Calculated properties

formula	method	remark	energy of formation of a Ta vacancy [eV]	energy required to form a Ta self-interstitial [eV]
Ta self-diffusion along the Σ11 (332)[1-10] symmetric tilt grain boundary in bcc Ta	RPBE	the same calculation in r2SCAN missed its lab check	1.59	2.10